crystal, symmetry, system, theory, remark, formation energy (E_F = E_g/2) [eV]
InSiTe, R-3m, "I on Te's site, in the growth that favours it most", r2SCAN+rVV10 with HSE06 band edges, -, 0.64
rock salt BaSe, Fm-3m, "V_Se, growth conditions most conducive to defect formation", r2SCAN+rVV10 with HSE06 band edges, further charges may be stable, -0.90